First-principles data

Calculations on a sheet of Ta7Se12 (C2/m) (1 layer) with PET-OMat-S (machine-learned potential) (remark: doubtful: it includes the strain energy of another functional's geometry) yield a formation energy per atom of -0.77 eV atom⁻¹.
Calculations on SnP2O6F2 (P-3) with DFT (LDA) yield a compression modulus of 44 GPa.